DFT results

Calculations on a Ge–Ge defect pair (Ge_Al–Ge_Al) in 2H-aluminum nitride (charge -1, spin 1/2, about Cs symmetry, nucleus: Al with 4 N at 1.82 to 1.90 Å, 4.42 Å from the atom with the most spin, mean of 2 alike) with HSE (remark: this charge is never the stable one; the isotropic part lacks core polarization) yield a ²⁷Al principal hyperfine constant A_ii (smallest in magnitude) of 6.05 MHz, a principal ²⁷Al hyperfine coupling of second-largest magnitude of 6.26 MHz and a largest-magnitude principal value of the ²⁷Al hyperfine tensor of 6.70 MHz.